Computed values

1. gas-phase dissociative electron attachment e⁻ + BMe2(tBu) → BMe(tBu)⁻ + CH3: CCSD(T)//ωB97X-D3(BJ) (remark: not checked against measurements) thermochemical threshold energy at 0 K 4.17 eV
2. intermediate of the gas-phase ligand exchange NbH3Cp2 + AlH3 → NbH4Cp + AlH2Cp, singlet spin state, old bonds retained alongside the new: PBE0-D3(BJ)//ωB97X-D3(BJ) (remark: not checked against measurements) enthalpy at 298 K relative to the separated reactants -5.3 kJ/mol
3. water-induced Si–O bond scission of Si(OH)$_{3}$-OH in aqueous medium, 6 additional explicit water molecules, pure water, associative pathway, not the lowest one found: PBE0-D3(BJ)/SMD//B3LYP-D4 (remark: this method missed its lab check) Gibbs energy barrier at 25 °C (largest rise from the reactants or any minimum reached first) 73.3 kJ/mol
4. SiHMe3 adsorbed on bare β-Si3N4(0001), adsorbed as the whole molecule, 0.67 per square nanometre: r2SCAN+rVV10 (remark: the surface is metastable, as it has a lower form; at best metastable, as a reacted form is lower in r2SCAN+rVV10) shortest bond from adsorbate H to surface Si 1.60 Å, largest change in Si-H bond length on adsorption 0.093 Å, largest change in Si-C bond length on adsorption -0.026 Å
5. interstitial hydrogen in amorphous indium silicon oxide (In:Si = 14:1), in charge state -1, bonded as H–O(In)3 with O–In distances 2.23, 2.23, 2.36 Å, next O 2.14 Å from H: DFT-r2SCAN (remark: a learned potential made the glass; this method's wavenumbers just missed their lab check) harmonic O-H stretch wavenumber 3621 cm-1, O-H bond length 0.970 Å, Bader charge of H 0.58 e
6. H transfer to the surface, Mo((CH$_{3}$)$_{3}$CN)2(N(CH$_{3}$)$_{2}$)2* → Mo(CH$_{3}$C(CH$_{2}$)(CH$_{3}$)N)((CH$_{3}$)$_{3}$CN)(N(CH$_{3}$)$_{2}$)2* + H*, on the (321) surface of molybdenum carrying 9.0 preadsorbed NH per nm², simulation cell of 1.67 nm² in the surface plane: RPBE//rev-vdW-DF2 (remark: the layer rearranges into a higher form than its reference, and a lower one may exist; it may split as it lands; the barrier may be far too high, as the path may not begin at the reactant's lowest pose; the search may have missed a lower arrangement of the layer; the reactant is unbound in this method, so this means little) activation barrier from the adsorbed reactant 1.57 eV
7. amorphous La2Si2O7, reaction Si-O + CH3OH → Si-OCH3 + H-O of one molecule with one Si-O bond, at one 1.63 Å bond picked for a low transition state and for a low product, with the attacked Si bonded to 4 O, and the leaving O to 1 Si and 2 La at angles of 100° and 130° to the bond: r2SCAN+rVV10 (remark: not checked against measurements; a learned potential made the glass; other bonds change too; the search is unsure in glasses with a metal; includes a lasting rearrangement of the glass) energy of the molecule beside the bond before it reacts (relative to the free gas and the empty glass) -0.29 eV
8. zinc-blende GaAs [F-43m], interstitial N, net spin 1 μB at charge 0 and 0 μB at charge -1: HISS (remark: such values missed their lab check) vertical emission energy if radiative (electron capture at charge 0) 0.13 eV, vertical photoionization energy (electron release from charge -1) 1.01 eV, vertical emission energy if radiative (hole capture at charge -1) 0.71 eV, vertical photoionization energy (hole release from charge 0) 1.59 eV
9. bare Si(111), with adatoms and rest atoms (2×2), surface Si atom (bonded to 4 Si; 0.1 Å above the adsorbate-free surface's top heavy atom) beside reacted AlMe3 (split into C2H6Al (on Si) and CH3 (on Si)), coverage = 0.65/nm2: r2SCAN+rVV10 (remark: the real surface's full reconstruction is left out; other products may be lower) shortest bond length Si-Si 2.44 Å, longest bond length Si-Si 2.57 Å
10. gas-phase dissociation TiCl3(hmds) → TiCl2(hmds) + Cl, hmds: bis(trimethylsilyl)amido: ωB97M-V//ωB97X-D3(BJ) (remark: not checked against measurements) bond dissociation energy at 0 K 3.75 eV
11. α-quartz SiO$_{2}$ [P3$_{2}$21, #154], Zr$_{Si}$-Zr$_{Si}$ associate, charge +1, spin 1/2, about C1 symmetry, nucleus: Si with 4 O at 1.61 Å, 4.24 Å from the atom with the most spin: r2SCAN on HSE06 geometries (remark: the isotropic part lacks core polarization) isotropic ²⁹Si hyperfine coupling a -0.64 MHz, axial ²⁹Si hyperfine coupling b (A∥ = a + 2b) -0.24 MHz
12. hexagonal Co [P6$_{3}$/mmc, #194], cleavage along a (0001) plane doped with Au at Co sites, Γ_Au = 4.78 nm⁻² (1 per 4 primitive 2D cells), cell charge q = 0, cleaved between atomic planes spaced by 1.98 Å: DFT-PBEsol (remark: not checked against measurements) change in the rigid work of separation per Au atom (from the pure crystal's) -0.96 eV, peak traction (in rigid separation) 32.3 GPa, relative change in the peak traction (from the pure crystal's) -11.1 %
13. RuOF$_{4}$ adsorbed on F-precovered Ru(0001) with 11.8 F atoms per nm², simulation cell of 1.02 nm² in the surface plane: RPBE//rev-vdW-DF2 (remark: the same calculation in rev-vdW-DF2 missed its lab check on clean surfaces; it binds differently on the clean surface) change in adsorption energy from the clean surface (positive if weaker) 3.08 eV
14. a single Ti adatom on W(100): transition-state theory on RPBE with r2SCAN+rVV10's prefactor (remark: the same calculation in r2SCAN+rVV10 missed its lab check on barriers) rate per path of hopping in the easiest direction (25 °C) 1.3e-06 s⁻¹, rate per path of hopping in the easiest direction (100 °C) 0.0073 s⁻¹, rate per path of hopping in the easiest direction (250 °C) 140 s⁻¹, rate per path of hopping in the easiest direction (400 °C) 32000 s⁻¹
15. NbSi2 [P6222], Pd on Nb's site: RPBE on r2SCAN geometries (remark: not checked against measurements) solution energy (against bulk Pd and bulk Nb) 1.83 eV
16. GaN, Mo$_{Ga}$ center, charge +1, spin 1, about C3v symmetry, nucleus: Ga with 4 N at 1.93 to 1.99 Å, 3.17 Å from the atom with the most spin, mean of 3 alike: DD-PBE0 on HSE06 geometries quadrupole coupling eQVzz/h of ⁶⁹Ga 16.3 MHz, net spin on the atom (in its Voronoi cell) 0.011 electrons
17. 4H-SiC, Mg$_{Si}$-Ti$_{Si}$ associate, 4H polytype, charge -1, spin 1/2, on the quasi-cubic site of Si and the quasi-cubic site of Si, about C1 symmetry, nucleus: Ti with 4 C at 1.92 to 2.03 Å, part of the defect, 4.97 Å from the atom with the most spin: DD-PBE0 on HSE06 geometries (remark: transition-metal guests' couplings missed their lab check; much of the isotropic part may be the PAW potential's error; the orbital term is left out, and may be large) isotropic ⁴⁷Ti hyperfine coupling a 1.13 MHz
18. amorphous indium gallium oxide with an atomic In:Ga ratio of 1:5, O atom (neighbours Ga at 1.85 Å (which has 5 O), Ga at 1.88 Å (5 O), Ga at 1.94 Å (4 O); 2.62 Å from the defect) at an O vacancy (charge 0; the missing O was bonded to 3 Ga; nearest metals Ga at 1.5 Å, Ga at 1.6 Å, Ga at 2.1 Å, Ga at 3.3 Å and Ga at 3.4 Å): DFT-r2SCAN (remark: such values missed their lab check; a learned potential made the glass) quadrupole coupling C_Q of ¹⁷O 5.96 MHz, field-gradient asymmetry η 0.42
19. aqueous conversion of [Ce(NO2)(H2O)7]²⁺ (distorted capped square antiprismatic, doublet, ligand bound by 2 O) to [Ce(NO2)(H2O)8]²⁺ (tricapped trigonal prismatic, doublet, ligand bound by 1 N), balanced by liquid water; ligand, in any protonation state: nitrite: PBE0-D3(BJ)/SMD//B3LYP-D4 with no outer waters (remark: not checked against measurements) standard Gibbs energy change at 25 °C 20.3 kJ/mol
20. polar orthorhombic (Pca21) Hf0.5Zr0.5O2 with Lu on 6.25% of the cation sites and compensating vacancies on 1.56% of the O sites, clamped to the polar phase's (001) plane at -2% biaxial strain, in its own lowest orientation, one quasi-random Hf15Zr15Lu2O63 cell: DFT-PBEsol (remark: not checked against measurements) calculated band gap (counting any defect levels) 3.42 eV
21. non-crystalline In–Ga–Zn oxide with [In]:[Ga]:[Zn] = 2:3:1, O atom (bonded to 2 In and 1 Ga; 3.27 Å from the defect) at an O vacancy holding one H (charge +1; as H on metal; the missing O was bonded to 2 In and 2 Ga; nearest metals Ga at 1.9 Å, In at 2.3 Å, Ga at 2.5 Å, In at 2.8 Å and Ga at 3.6 Å): LAK on r2SCAN geometries (remark: such values missed their lab check; a learned potential made the glass) quadrupole coupling C_Q of ¹⁷O 5.22 MHz
22. Ge(110), with one F on each top Ge atom, etch step Cl2(g) → Cl (on its neighbour Ge) + Cl (on the site's own Ge), with the surface's Ge-Ge (the named bond) parted (the first reaction of Cl2 near the Ge-Ge chain bond of (*Ge)(*GeF)GeF2; once the site has reacted with 1 F2), 1.36 nm² cell: rev-vdW-DF2//r2SCAN+rVV10 (remark: r2SCAN+rVV10 missed its lab check on barriers; another bond may react more easily) activation barrier (from the adsorbed state) 0.22 eV, transition-state energy (relative to the separated reactants) -0.07 eV, reverse barrier 2.02 eV, overall barrier (largest rise from any state to a later one) 0.22 eV
23. HfZrO4 [Pc], F on O's site next to La on Hf's site, polar orthorhombic phase, Hf and Zr in alternate (001) planes, charge +1, spin 1/2, on the O site with 1 Hf and 2 Zr at a mean 2.11 Å, about C1 symmetry, nucleus: F with 2 Zr at 2.12 to 2.21 Å and 1 La at 2.45 Å, part of the defect, 3.41 Å from the atom with the most spin: DFT-HSE06 (remark: a lower, rearranged state exists; in a test radical the isotropic part was over 25% off the all-electron value) principal ¹⁹F hyperfine value (smallest in size) -0.63 MHz, principal ¹⁹F hyperfine value (middle in size) -1.37 MHz, principal ¹⁹F hyperfine value (largest in size) 3.04 MHz, core-polarization part of the isotropic ¹⁹F hyperfine coupling -0.09 MHz
24. gas-phase reaction Ru(Me-amd)2(CO)2 → Ru(Me-amd)2(CO) + CO, Me-amd: N,N'-dimethylacetamidinato: a collision-limit estimate on CCSD(T)//PBE0-D3(BJ) (remark: not checked against measurements) log10 of an upper bound on the high-pressure rate constant in s⁻¹ (200 °C) -0.8, log10 of an upper bound on the high-pressure rate constant in s⁻¹ (300 °C) 2.5